Compound  Space group  Theory  Electron-phonon coupling λ
CsCl-type PdCa  #221  linear response in PBEsol  0.14
Ru3NbY2  #65  linear response in PBEsol  0.14
ReTc3  P63/mmc  linear response in PBEsol  0.86
Nb2GeB2  #187  linear response in r²SCAN  0.40
InSr2Ge2  #127  linear response in PBEsol  0.94
Ir2ScY  #123  linear response in PBEsol  0.08
Co4ScYSi2B2  #123  linear response in PBEsol  0.27
NaBa  Pm-3m  linear response in PBEsol  0.34